DFT results

Compound  Symmetry  System  Theory  Remark  Result
NiSi4Ti3  Pm  neutral titanium vacancy (VTi) (8-fold site), 32-atom host supercell  r²SCAN  doubtful: the average over energy may be far from the value at the Fermi level itself, and can even change the other way  D(E) averaged from about 0.4 eV below to about 0.4 eV above EF 0.517 states/eV per atom
F2NbS  P4/mmm  scandium substituting for niobium (ScNb), 1 in every 8 substituted  RPBE  doubtful  D(E) averaged from about 0.4 eV below to about 0.4 eV above EF 0.393 states/eV per atom
ZrTi3Cr2N6  P2/m  C substituting for N (next to 4 Cr and 2 Ti), 8.33% C  LAK  doubtful  D(E) averaged from about 0.4 eV below to about 0.4 eV above EF 0.343 states/eV per atom; near-EF spin polarization -12.54 %; net spin magnetic moment per cell 7.882 μ_B; maximum spin magnetic moment on a single atom 2.455 μ_B
CTi  P6_3/mmc  neutral carbon vacancy (VC), 32-atom host supercell  r²SCAN  -  D(E) averaged from about 0.4 eV below to about 0.4 eV above EF 0.200 states/eV per atom